First-principles data

reduced-density amorphous InGaZnO4 (ρ = 5.24 g cm⁻³), In atom (neighbours O at 2.02, 2.09, 2.12, 2.19 and 2.21 Å; nearest metal In at 3.17 Å; 4.44 Å from the defect) at an O vacancy holding one H (charge 0; as H on metal; the missing O was bonded to 1 In and 2 Zn; nearest metals Zn at 1.6 Å, Zn at 2.0 Å, In at 2.1 Å, Zn at 3.8 Å and In at 4.0 Å)
functional: LAK on r2SCAN geometries
remark: not checked against measurements; a learned potential made the glass; it may ionize in a larger cell; the isotropic part lacks core polarization; this form is never the stable one in HSE06
isotropic ¹¹⁵In hyperfine coupling: 109 MHz
principal ¹¹⁵In hyperfine value (smallest in size): 107 MHz
principal ¹¹⁵In hyperfine value (middle in size): 108 MHz
principal ¹¹⁵In hyperfine value (largest in size): 110 MHz

amorphous InGaZnO_x (In/Ga/Zn molar ratio 4/2/3), In atom (neighbours O at 2.08, 2.08, 2.10, 2.18 and 2.26 Å; nearest metal Ga at 3.13 Å; 5.1 Å from the defect) at an O vacancy holding one H (charge 0; as H on metal; the missing O was bonded to 3 In and 1 Zn; nearest metals In at 1.9 Å, In at 2.4 Å, Zn at 2.5 Å, In at 2.6 Å and Zn at 3.6 Å)
functional: r2SCAN
remark: not checked against measurements; a learned potential made the glass; it may ionize in a larger cell; this method's Ga and In couplings were 30 to 70% too small in two measured radicals; the isotropic part lacks core polarization; this form is never the stable one in HSE06
isotropic ¹¹⁵In hyperfine coupling: 149 MHz
principal ¹¹⁵In hyperfine value (smallest in size): 146 MHz
principal ¹¹⁵In hyperfine value (middle in size): 146 MHz
principal ¹¹⁵In hyperfine value (largest in size): 155 MHz

amorphous InGaZnO_x (In/Ga/Zn molar ratio 2/1/2), In atom (neighbours O at 2.12, 2.13, 2.14, 2.17 and 2.17 Å; nearest metal Zn at 2.97 Å; 5.96 Å from the defect) at an O vacancy holding one H (charge 0; as H on metal; the missing O was bonded to 1 In and 3 Zn; nearest metals Zn at 1.8 Å, Zn at 2.3 Å, Zn at 2.3 Å, In at 3.1 Å and Zn at 3.6 Å)
functional: HSE06 on r2SCAN geometries
remark: not checked against measurements; a learned potential made the glass; this method's Ga and In couplings were 30 to 70% too small in two measured radicals; the isotropic part lacks core polarization; this form is never the stable one in HSE06
isotropic ¹¹⁵In hyperfine coupling: 71.0 MHz
principal ¹¹⁵In hyperfine value (smallest in size): 67.3 MHz
principal ¹¹⁵In hyperfine value (middle in size): 68.1 MHz
principal ¹¹⁵In hyperfine value (largest in size): 77.5 MHz

amorphous InGaZnO_x (In/Ga/Zn molar ratio 3/2/1), In atom (neighbours O at 2.05, 2.10, 2.12, 2.14 and 2.19 Å; nearest metal Ga at 3.09 Å; 3.77 Å from the defect) at an O vacancy holding one H (charge 0; as H on metal; the missing O was bonded to 1 In, 1 Ga and 2 Zn; nearest metals Zn at 1.9 Å, Ga at 1.9 Å, Zn at 2.4 Å, In at 2.4 Å and Ga at 2.6 Å)
functional: HSE06 on r2SCAN geometries
remark: not checked against measurements; a learned potential made the glass; this method's Ga and In couplings were 30 to 70% too small in two measured radicals; the isotropic part lacks core polarization; this form is never the stable one in HSE06
isotropic ¹¹⁵In hyperfine coupling: 31.0 MHz
principal ¹¹⁵In hyperfine value (smallest in size): 29.0 MHz
principal ¹¹⁵In hyperfine value (middle in size): 29.1 MHz
principal ¹¹⁵In hyperfine value (largest in size): 35.1 MHz